At the r2SCAN level, Ca3Ni7Si2 [R-3m, rhombohedral] shows a ρ of 5.57 g cm⁻³, a decomposition energy (negative if stable) of 21 meV/atom, a cohesive energy E_c of 4.39 eV/atom and a DOS(E_F) of 0.46 per eV per atom.

At the r²SCAN+rVV10 level, Sr2CrRuO6 [R-3, rhombohedral] shows an enthalpy of formation of -2.49 eV/atom.